| crystal | symmetry | theory | mean bond length between the Mg site and its 3 nearest neighbours [angstrom] |
|---|---|---|---|
| MgPbS₂ | C2/m, monoclinic | r2SCAN+rVV10 | 2.653 |
| At₂BaH₂MgO₂ | Cm, monoclinic | HSE06 hybrid DFT | 2.133 |